With r2SCAN+rVV10, we obtain for the band of the bend of HfH bonded to two Cl and two O (mixed with the motion of the slab's own bonds; Si-O stretch of OH bonded to Hf and Si; one mode per cell) at the reacting site after the step O-HfCl3* + H2 → O-HfHCl2* + HCl (earlier: HfCl4 binds at O-H and loses Cl as HCl) on α-cristobalite SiO2(101) with 4.9 single silanols per nm² (1.6 nm² cell) (remark: not checked against measurements; the product may have lower forms; less sure, as it couples to atoms that were held) an IR intensity per cell with the field normal to the surface of 110 km/mol.